Simulation summary

dissociation of Mo(HCl)(NH2)Cl3* into Mo(NH2)Cl3* and HCl* on Mo/N-terminated β-Mo2N(001)
functional: r2SCAN+rVV10//rev-vdW-DF2
remark: the same calculation in rev-vdW-DF2 missed its lab check; may include the slab's own magnetism
activation barrier from the adsorbed reactant: 0.25 eV

free pair of neutral nickel and technetium atoms, lab energies for Tc on stationary Ni, classical scattering off the repulsive wall of the lowest electronic state found
functional: scalar-relativistic r2SCAN
remark: not checked against measurements
nuclear stopping cross section (at 267 eV): 465 eV Å²
nuclear stopping cross section (at 800 eV): 899 eV Å²
nuclear stopping cross section (at 2668 eV): 1720 eV Å²
nuclear stopping cross section (at 8004 eV): 2790 eV Å²

decomposition step of surface-bound cyclic CH2CH2CH2CH2CH2CH to cyclic CH2CH2CH2CH2CHCH plus adsorbed H on N/Ti-terminated TiN(100)
functional: optB88-vdW//rev-vdW-DF2
remark: not checked against measurements
reaction energy (each species adsorbed separately): 0.57 eV

GeCl4 adsorbed on Ru(0001)-(2×2)-O with 0.25 ML O in hcp hollows, adsorbed without dissociation, 0.99/nm²
functional: vdW-DF2
remark: at best metastable, as a reacted form is lower in r2SCAN+rVV10
shortest bond from adsorbate Cl to surface Ru: 2.55 Å

monoclinic HfO2 (P21/c), Ni on Hf's site, in its lowest form at each charge
functional: DD-r2SCAN
remark: the supercell may bias an open shell's anisotropy; not checked against measurements
slope of the formation energy with tensile biaxial strain in the (001) plane (charge -2, Fermi level at the valence band top): -29 meV/%
slope of the formation energy with tensile strain under uniaxial stress along [100] (charge -2, Fermi level at the valence band top): -99 meV/%

the reaction cyclo[CH(O)CHCHCHCHCH]* → cyclo[CCHCH(O)CHCHCH]* + H* on Mo(321)
functional: RPBE//rev-vdW-DF2
activation barrier from the adsorbed reactant: 1.43 eV

free pair of neutral arsenic and gold atoms, lowest electronic state found, relative to the separated-atom limit
functional: scalar-relativistic PBE0
remark: not checked against measurements
interaction energy (0.8 Å apart): 549.5 eV
interaction energy (0.9 Å apart): 340.2 eV
interaction energy (1 Å apart): 212.8 eV
interaction energy (1.1 Å apart): 132.2 eV
interaction energy (1.2 Å apart): 81.97 eV
interaction energy (1.3 Å apart): 50.72 eV

surface reaction CH2CHCHCH* + O* ⟶ CH2CHCHC* + OH* on the Rh(111) slab
functional: RPBE//rev-vdW-DF2
activation barrier from the separately adsorbed reactants: 1.34 eV

one F atom replacing one O atom in amorphous Ga-Zn oxide (Ga:Zn atomic ratio 2:1), O site originally coordinated by two Ga (1.80, 1.84 Å) and one Zn (2.13 Å), Fermi level at the CBM, referenced to ½F2 and ½O2
functional: DD-PBE0
remark: a learned potential made the glass; not checked against measurements; one site in one model; the ion has left its site, so it's more like an interstitial near a neutral vacancy
formation energy (charge -1): -0.70 eV

HfRuP (P-62m), r2SCAN structure
functional: PBEsol + Boltzmann transport with a constant mean free path
remark: not checked against measurements
transverse orbital magnetoresistance Δρ/ρ (averaged over three axes, with field times mean free path at 100 T nm): 2.7 %
transverse orbital magnetoresistance Δρ/ρ (averaged over three axes, with field times mean free path at 1000 T nm): 63 %
longitudinal orbital magnetoresistance Δρ/ρ (averaged over three axes, with field times mean free path at 100 T nm): 1.2 %
longitudinal orbital magnetoresistance Δρ/ρ (averaged over three axes, with field times mean free path at 1000 T nm): 25 %

unsupported 6-cation-layer slab model of the rutile (P42/mnm) TiO2 (101) surface, (2×1) surface cell, 2 extra O in peroxide form per face per 50 Å²
functional: r2SCAN+rVV10
remark: not checked against measurements
change from the bulk in the spacing between cation layers 1 and 2 (counted from the surface, mean of both faces): -0.3 %
change from the bulk in the spacing between cation layers 2 and 3 (counted from the surface, mean of both faces): 0.6 %
change from the bulk in the spacing between cation layers 3 and 4 (counted from the surface, mean of both faces): -0.5 %

one Na atom on free-standing monolayer 1H-WS2 with two neighbouring S vacancies in the upper face
functional: HSE06+rVV10 on r2SCAN+rVV10 geometries
remark: not checked against measurements
barrier to pass through the sheet from where it lands (from above): 7.72 eV
barrier to pass through the sheet from where it lands (from below): 7.41 eV

adsorbed SiO on Si-terminated Mo5Si3(110)
functional: r2SCAN+rVV10//rev-vdW-DF2
remark: the same calculation in rev-vdW-DF2 missed its lab check on binding energies
harmonic free energy of adsorption at 10 Pa (200 °C): -1.38 eV
harmonic free energy of adsorption at 10 Pa (300 °C): -1.13 eV
harmonic free energy of adsorption at 10 Pa (400 °C): -0.88 eV

the gas-phase dissociative electron attachment e⁻ + CF2I2 → CFI2⁻ + F
functional: ωB97M-V//ωB97X-D3(BJ)
remark: not checked against measurements
thermochemical threshold energy at 0 K: 2.31 eV

silicon substituted for carbon near the interface of SiO2 with the (11-20) face of 4H-SiC, 0.3 Å into the 4H-SiC from interface 2, at a site bonded to 1 O + 3 Si, Fermi level at the VBM of 4H-SiC, against Si and graphite
functional: HISS
remark: one site in one model; includes a wider rearrangement of the stack; not checked against measurements
formation energy (charge -2): 8.80 eV

Σ19 (331)[1-10] symmetric tilt grain boundary in rock-salt HfN
functional: LAK + Landauer transport
remark: the same calculation in r2SCAN missed its lab check on pure metals' clean boundaries
specific resistance: 1.25 fΩ m²
mean electron reflection probability: 59.0 %
Landauer conductance per area: 0.4723 ×10¹⁵ S/m²

non-crystalline ZrO2, reaction Zr-O + H2O → Zr-OH + H-O of one molecule with one Zr-O bond, for one 1.96 Å Zr–O bond selected for low product energy, attacked Zr coordinated by 6 O, leaving O by 2 Zr, Zr–O–Zr angle 146°
functional: r2SCAN+rVV10
remark: not checked against measurements; a learned potential made the glass; other bonds change too; the search is unsure in glasses with a metal
energy of the molecule beside the bond before it reacts (relative to the free gas and the empty glass): -0.83 eV

amorphous InGaZnO4 of low density (4.75 g/cm³), O atom (bonded to 1 In and 2 Ga; 2.25 Å from the defect) at interstitial H (charge -1; as H on metal; nearest metals Ga at 1.6 Å, Ga at 2.0 Å, Ga at 2.8 Å, Zn at 3.3 Å and In at 3.4 Å)
functional: LAK on r2SCAN geometries
remark: such values missed their lab check; a learned potential made the glass; usually not the lowest form at this charge
quadrupole coupling C_Q of ¹⁷O: -5.11 MHz

8-formula-unit anatase TiO2 supercell with 1 Sn substituted for Ti, (101) film at -2% biaxial strain, space group Cm, the ideal anatase cell's axes
functional: PBEsol on r2SCAN+rVV10 geometries
remark: this method missed its lab check
optical permittivity along a: 6.21
optical permittivity along b: 6.50
optical permittivity along c: 5.87

initially bare Cu(100), after adsorbing 7.9 Cl per nm², 1.01 nm² cell
functional: rev-vdW-DF2//r2SCAN+rVV10
remark: r2SCAN+rVV10 missed its lab check on level shifts
work function: 5.45 eV
change in work function from the unmodified surface: 0.69 eV

amorphous SiO2 with 4.1 Si-CH3 per nm², etch step (*O)3Si(CH3) + HCl(g) → (*O)3SiCl + CH4(g) (HCl replacing CH3), at the Si that starts bonded to O at 1.62, O at 1.64, O at 1.67 and C at 1.85 Å, whose 1.85 Å bond breaks, 1.45 nm² cell
functional: RPBE//r2SCAN+rVV10
remark: r2SCAN+rVV10 missed its lab check on barriers; may include the release of crowding strain; one patch of a glass that a learned potential made; one site of one small amorphous model
activation barrier (from the adsorbed state): 2.05 eV
transition-state energy (relative to the separated reactants): 2.02 eV
reverse barrier (from the adsorbed products): 2.95 eV

SiF2I2(ads) → SiFI2(ads) + F(ads) on NiSi(111) with mixed Ni/Si termination
functional: r2SCAN+rVV10//rev-vdW-DF2
remark: the same calculation in rev-vdW-DF2 missed its lab check; only an estimate, as no saddle converged
activation barrier from the adsorbed reactant: 1.10 eV
energy of the transition state relative to the gas-phase reactant: 0.48 eV

the aqueous cleavage of the Ge-Si bond of GeHF2-SiH3 (a cluster model of SiGe) by OH⁻, 3 further explicit waters, etchant at 1 mol/L, associative path
functional: ωB97M-V/SMD//B3LYP-D4
remark: this method missed its lab check; rough, as its top isn't a saddle; ωB97M-V's barriers for Ge and SiGe are far above those from measured etch rates
Gibbs energy barrier at 25 °C (largest rise from the reactants or any minimum reached first): 131.6 kJ/mol
log10 of the Eyring rate per bond in s⁻¹ (25 °C, 1 mol/L of etchant): -10.3
log10 of the second-order Eyring rate constant per bond in L mol⁻¹ s⁻¹ (25 °C, dilute limit): -1.5

AlCu (C2/m, monoclinic), point defect Al_Cu, monoclinic cell with β = 125°, site of point symmetry m and multiplicity 4, lowest such form identified
functional: RPBE + dilute-defect thermodynamics
remark: not checked against measurements
effective (Arrhenius) formation energy at 300 °C (stoichiometric crystal): 0.51 eV
effective (Arrhenius) formation energy at 300 °C (0.2 at.% excess Al): 0.00 eV
effective (Arrhenius) formation energy at 300 °C (0.2 at.% excess Cu): 0.86 eV